| Compound | Case | Theory | Remark | Hf 4f7/2 binding energy (referenced to the vacuum level of the adsorbate-free surface, calibrated to one measured line) [eV] |
|---|---|---|---|---|
| clean m-HfO2(-111) | surface Hf atom (bonded to 6 O, and to O of the adsorbate; 1.4 Å below the adsorbate-free surface's top heavy atom; one of 3 alike) beside intact adsorbed dicobalt hexacarbonyl tert-butylacetylene, θ = 0.76 nm⁻² | r2SCAN ΔSCF on r2SCAN+rVV10 geometries | its lab check passed, but had no case like this; its calibration, in a metal, may not carry over; at best metastable, as a reacted form is lower; less sure, as electrons probably drifted into a level that the hole pulls down; less sure for a transition metal in a compound | 21.67 |